r2SCAN meta-GGA run on Ti6WCo5 in Immm (remark: doubtful: it includes the strain energy of another functional's geometry) finished: enthalpy of formation = -0.32 eV atom⁻¹